Calculated properties

WC gives MnCoB$_2$ (Pmn2$_1$, #31) an electronic density of states near the Fermi level (within about 0.2 eV) of 0.510 states/eV per atom, a spin polarization P close to the Fermi level of -47.23 % and a highest spin moment of any atom of 1.649 μB.
PET-OMat-S (machine-learned potential) gives ZnIn$_2$S$_4$ (zinc indium sulfide) (Ama2, #40) a bulk modulus B of 32 GPa.
DFT-LDA predicts that LiRuIn$_2$ (Fm$\bar{3}$m, #225) (+4.5% biaxial strain in the (110) plane) has a calculated band-gap energy of 0.00 eV.
DFT (PBEsol) predicts that La2ZnSnO6 (P4/mmm) has a ΔE$_f$ of -2.45 eV per atom.
DFT (r2SCAN) predicts that 4H-SiC (P63mc) (started as P63mc) has a calculated smallest valence-to-conduction band gap at the same k-point of 3.789 eV. In experiments on SiC (3C, F-43m), the smallest direct gap is 5.8 eV (X5v-X1c critical point transition, assigned with band calculation, reflectivity).
hybrid DFT (HSE06) predicts that a freestanding sheet of GeBi$_2$STe$_3$ (+1.5% uniaxial strain in its plane, at right angles to a shortest lattice vector) has a calculated smallest valence-to-conduction band gap at the same k-point of 0.651 eV.
DFT (PBEsol) predicts that Pd$_2$Ge (P6$_3$/mmc, #194) has an average volume per atom of 14.9 Å³ per atom.
DFT (PBEsol) predicts that alpha-quartz SiO2 (P3121) (-2.4% biaxial strain in the (0001) plane) (remark: doubtful) has a directional harmonic mean hole mass ⟨1/m$_h$*⟩⁻¹ of 3.414 mₑ.
DFT-LDA predicts that BaSrZr$_2$O$_6$ (P4/mmm, #123) has a CBM effective mass of 0.47 mₑ.
DFT (PBE) gives WSn2S3Se3 (P3m1) a calculated band-gap energy of 0.00 eV.
DFT (PBE) gives ZnIn$_5$ (R32, #155) an electronic density of states near the Fermi level (within about 0.2 eV) of 0.455 states/eV per atom.
DFT (PBE) gives a freestanding sheet of SnBiSbTe$_4$ (+3% biaxial strain in its plane) a conduction band minimum below the vacuum level of 4.79 eV.
PET-OMAD-S (machine-learned potential) gives PbSnSSe (R3m, #160) a softest optical mode frequency at q = 0 (negative if unstable) of 39.94 cm⁻¹.
PET-OMAD-S (machine-learned potential) gives NbTa$_5$C$_6$ (P$\bar{3}$m1, #164) an average volume per atom of 11.0 Å³ per atom.
PBE+D3 gives PbSi$_3$C$_4$ (Amm2, #38) a calculated smallest valence-to-conduction band gap at the same k-point of 1.241 eV.
DFT-LDA gives TiCl2 (Fm-3m) a highest spin moment of any atom of 1.884 μB.